Calculated properties

rhombohedral Bi4Se2S (R-3m) by r²SCAN+D4 -> magnetic moment 0.00 μB per atom